DFT results

ScSnO2 (R-3m, rhombohedral) by r2SCAN -> ε_2 at 3 eV excluding the intraband (Drude) term 0.90, ε_2 at 5 eV excluding the intraband (Drude) term 3.7
ScZr5 (Amm2, orthorhombic) by r2SCAN -> ε_2 at 0.5 eV excluding the intraband (Drude) term 61, ε_2 at 0.75 eV excluding the intraband (Drude) term 61, ε_2 at 1 eV excluding the intraband (Drude) term 45, ε_2 at 1.25 eV excluding the intraband (Drude) term 35, ε_2 at 1.5 eV excluding the intraband (Drude) term 32, ε_2 at 2 eV excluding the intraband (Drude) term 28
Hf2Ni2Rh4C (I4/mmm, tetragonal) by r2SCAN -> ε_2 at 0.5 eV excluding the intraband (Drude) term 27, ε_2 at 0.75 eV excluding the intraband (Drude) term 27, ε_2 at 1 eV excluding the intraband (Drude) term 27, ε_2 at 1.25 eV excluding the intraband (Drude) term 33, ε_2 at 1.5 eV excluding the intraband (Drude) term 28, ε_2 at 2 eV excluding the intraband (Drude) term 31
CaIrGa3 (I4mm, tetragonal) by r2SCAN -> ε_2 at 3 eV excluding the intraband (Drude) term 6.9, ε_2 at 5 eV excluding the intraband (Drude) term 6.3
Nb3Cu3C (Fd-3m) by r2SCAN -> ε_2 at 3 eV excluding the intraband (Drude) term 17, ε_2 at 5 eV excluding the intraband (Drude) term 9.5
Hf3TaC4 (Cmmm) by r2SCAN -> ε_2 at 0.5 eV excluding the intraband (Drude) term 6.2, ε_2 at 0.75 eV excluding the intraband (Drude) term 7.9, ε_2 at 1 eV excluding the intraband (Drude) term 7.0, ε_2 at 1.25 eV excluding the intraband (Drude) term 6.1, ε_2 at 1.5 eV excluding the intraband (Drude) term 5.8, ε_2 at 2 eV excluding the intraband (Drude) term 7.8
Y2PtSi3 (Fmmm, orthorhombic) by r2SCAN -> ε_2 at 3 eV excluding the intraband (Drude) term 16, ε_2 at 5 eV excluding the intraband (Drude) term 8.0
VRu2Rh5 (Fmm2, orthorhombic) by r2SCAN -> ε_2 at 3 eV excluding the intraband (Drude) term 26, ε_2 at 5 eV excluding the intraband (Drude) term 7.2
Ca5Mg2Zn (Pbam, orthorhombic) by r2SCAN -> ε_2 at 3 eV excluding the intraband (Drude) term 2.9, ε_2 at 5 eV excluding the intraband (Drude) term 2.7
Sr3Ag2Sn (Cmmm, orthorhombic) by r2SCAN -> ε_2 at 0.5 eV excluding the intraband (Drude) term 31, ε_2 at 0.75 eV excluding the intraband (Drude) term 28, ε_2 at 1 eV excluding the intraband (Drude) term 28, ε_2 at 1.25 eV excluding the intraband (Drude) term 27, ε_2 at 1.5 eV excluding the intraband (Drude) term 16, ε_2 at 2 eV excluding the intraband (Drude) term 9.2
Ca4YSe5 (I4/m, tetragonal) by r2SCAN+rVV10 -> ε_2 at 3 eV excluding the intraband (Drude) term 0.25, ε_2 at 5 eV excluding the intraband (Drude) term 6.8
TiNb4B6 (Cmmm) by r2SCAN -> ε_2 at 3 eV excluding the intraband (Drude) term 16, ε_2 at 5 eV excluding the intraband (Drude) term 14
VMn2Zn (P4/mmm, tetragonal) by r2SCAN -> ε_2 at 0.5 eV excluding the intraband (Drude) term 27, ε_2 at 0.75 eV excluding the intraband (Drude) term 24, ε_2 at 1 eV excluding the intraband (Drude) term 20, ε_2 at 1.25 eV excluding the intraband (Drude) term 17, ε_2 at 1.5 eV excluding the intraband (Drude) term 19, ε_2 at 2 eV excluding the intraband (Drude) term 19
Sc2NiCu (P4/mmm, tetragonal) by r2SCAN -> ε_2 at 0.5 eV excluding the intraband (Drude) term 33, ε_2 at 0.75 eV excluding the intraband (Drude) term 15, ε_2 at 1 eV excluding the intraband (Drude) term 11, ε_2 at 1.25 eV excluding the intraband (Drude) term 7.3, ε_2 at 1.5 eV excluding the intraband (Drude) term 4.9, ε_2 at 2 eV excluding the intraband (Drude) term 5.7
NaPdHg (Imma, orthorhombic) by r2SCAN -> ε_2 at 0.5 eV excluding the intraband (Drude) term 39, ε_2 at 0.75 eV excluding the intraband (Drude) term 20, ε_2 at 1 eV excluding the intraband (Drude) term 17, ε_2 at 1.25 eV excluding the intraband (Drude) term 23, ε_2 at 1.5 eV excluding the intraband (Drude) term 25, ε_2 at 2 eV excluding the intraband (Drude) term 13
Ta2Nb2Mn (I4/mmm, tetragonal) by r2SCAN -> ε_2 at 3 eV excluding the intraband (Drude) term 21, ε_2 at 5 eV excluding the intraband (Drude) term 17